Simulation summary

Ru(cod)(CO)3 adsorbed on Ru(0001) precovered with 10.1 H per nm², 1.59 nm² cell, cod: 1,5-cyclooctadiene | rev-vdW-DF2 (remark: this method missed its lab check on clean surfaces; a bond is so stretched that an adsorbate may be little more than its pieces; a ligand is bound by another atom than usual; the search may have missed a lower arrangement of the layer) | adsorption energy (negative values indicate binding): -3.45 eV | adsorption energy penalty vs. the clean surface (positive = weaker binding): 0.66 eV
HCHO on Mo(110) in the presence of preadsorbed acac (2.3 ligands/nm²), 1.75 nm² cell, acac: acetylacetonate | RPBE//rev-vdW-DF2 (remark: the same calculation in rev-vdW-DF2 missed its lab check on clean surfaces; the layer has a lower arrangement that the search missed) | adsorption energy (negative values indicate binding): -0.76 eV